First-principles data

* LaSrTe2 in R-3m: r²SCAN+rVV10, from the optical spectrum ħω_p (Drude) 3.56 eV
* Hf2Se in P63/mmc: r²SCAN, from the optical spectrum ħω_p (Drude) 2.23 eV
* BiLaSr in I4/mmm: r²SCAN, from the optical spectrum ħω_p (Drude) 2.96 eV
* Cr3SiB4 in Pmmm: r²SCAN, from the optical spectrum ħω_p (Drude) 2.55 eV